Calculated properties

Within PBEsol+DMFT, a neutral yttrium antisite on the cobalt site (Y_Co) in YCo4Ni8 (space group C2/m) (26-atom supercell) is found to have a largest lasting moment of a d shell in the paramagnet of 0.917 μB and a largest instantaneous moment of a d shell of 1.608 μB.

Within PET-OMat-S (machine-learned potential), a neutral missing silver atom (v_Ag) (site 4 of 5) in Ag12CuIn3 (space group P4/mmm) (32-atom cell, μi = μi(pure element)) is found to have a defect formation energy of 0.61 eV.

A neutral S-on-Sn antisite in a sheet of ZrSnS4 (36-atom cell) was studied in HSE12s (remark: doubtful), where its electron affinity equals 5.26 eV.

NbW (010) (space group Cmmm) (film 11.3 angstroms in thickness) was studied in r²SCAN, where its mean distance to the nearest neighbour equals 2.751 Å, its distance between the film's outermost nuclei equals 9.186 Å and its shortest distance between two atoms equals 2.683 Å.

TiNb2Mo6 (space group P-1) was studied in GGA-PBEsol (remark: without LO-TO splitting), where its top optical phonon equals 268 cm⁻¹.

Pt4NiAl5 (space group Cmmm) was studied in AM05 (remark: doubtful: it includes the strain energy of another functional's geometry), where its energy of formation equals -0.85 eV per atom.

Fe3Pt6MnNi2 (space group C2/m) was studied in r2SCAN+rVV10 (remark: not the ground state), where its density of states within about 0.4 eV of the Fermi level equals 0.643 states/eV per atom, its spin polarisation near the Fermi level equals -57.64 % and its largest spin moment on one atom equals 4.020 μB.

ordered In0.5Ga1.5NAs (11-20) (space group R3m) (film 5.4 angstroms in thickness) was studied in r²SCAN, where its ionization potential equals 5.10 eV.